Simulation summary

* RePd6Au2 (No. 12), +0.5% biaxial strain in the (010) plane: AM05 D(E) averaged from about 0.2 eV below to about 0.2 eV above EF 1.139 states/eV per atom
* TaNbC2 (P-6m2), at 20 GPa: PBEsol minimum optical phonon frequency ω_min at the Γ point (imaginary modes negative) 180.6 cm^-1
* SnGe3O6 (No. 146): r2SCAN+rVV10 elastic stiffness constant C33 35.42 GPa, elastic stiffness constant C44 7.22 GPa, Poisson's ratio (Voigt–Reuss–Hill average) 0.288
* Hf5Ga2B3 (R-3m): MACE-MPA-0 (machine-learned potential) elastic stiffness constant C44 92.91 GPa, Poisson's ratio (Voigt–Reuss–Hill average) 0.252, polycrystalline longitudinal sound velocity 4.246 km/s, transverse sound velocity vt of the polycrystalline aggregate 2.445 km/s, elastic Debye temperature θD 315.0 K
* Np2Rh2Sn (No. 127): PBEsol enthalpy of formation -0.19 eV atom⁻¹
* CdSc2Zr (No. 123), +1.5% biaxial strain in the (001) plane: N12 volume 22.5 Å³ per atom
* Zr2NbRh2 (Immm), on the lattice of Zr2NbCo2: PET-OMat-S (machine-learned potential) bulk elastic modulus 251 GPa
* Hf2TeSH2Br2 (No. 6): GW (G0W0@r2SCAN) calculated minimum vertical band gap 2.749 eV, median of the energy distribution of optical transitions 6.327 eV